DFT results

Task: estimate the DFT-r2SCAN result for CuGa5O8 in F-43m (at 600 K).
Answer: median mean free path of heat carriers 5.5 nm, median phonon group velocity (heat-carrying modes) 3.0 km/s and median lifetime of heat-carrying phonons 1.8 ps

Task: estimate the r²SCAN+U result for CaMnP2O7 in P-1, triclinic (at 300 K).
Answer: median mean free path of heat carriers 7.7 nm, median phonon group velocity (heat-carrying modes) 2.9 km/s and median lifetime of heat-carrying phonons 2.5 ps

Q: What does r²SCAN+rVV10 give for ordered W0.75Mo0.25Se2 in P-6m2, hexagonal (at 600 K)?
A: The median mean free path of heat carriers is 69 nm, the median phonon group velocity (heat-carrying modes) is 2.6 km/s and the median lifetime of heat-carrying phonons is 23 ps.

Q: What does DFT-r2SCAN give for Sr2IrO4 in I41/acd (at 300 K)?
A: The median mean free path of heat carriers is 17 nm, the median phonon group velocity (heat-carrying modes) is 2.5 km/s and the median lifetime of heat-carrying phonons is 5.9 ps.

Q: What does r²SCAN+rVV10 give for GaGeAsSe in P3m1, trigonal (at 600 K)?
A: The median mean free path of heat carriers is 46 nm, the median phonon group velocity (heat-carrying modes) is 2.2 km/s and the median lifetime of heat-carrying phonons is 19 ps.

Q: What does r²SCAN+rVV10 give for Ca6Te5 in C2/m, monoclinic (at 300 K)?
A: The median mean free path of heat carriers is 49 nm, the median phonon group velocity (heat-carrying modes) is 1.9 km/s and the median lifetime of heat-carrying phonons is 21 ps.

Q: What does DFT-r2SCAN give for B4 MgO (at 300 K)?
A: The median mean free path of heat carriers is 64 nm, the median phonon group velocity (heat-carrying modes) is 5.0 km/s and the median lifetime of heat-carrying phonons is 11 ps.

Task: estimate the r²SCAN+rVV10 result for Ba3Sb2P in P-62m, hexagonal (at 300 K).
Answer: median mean free path of heat carriers 28 nm, median phonon group velocity (heat-carrying modes) 1.7 km/s and median lifetime of heat-carrying phonons 15 ps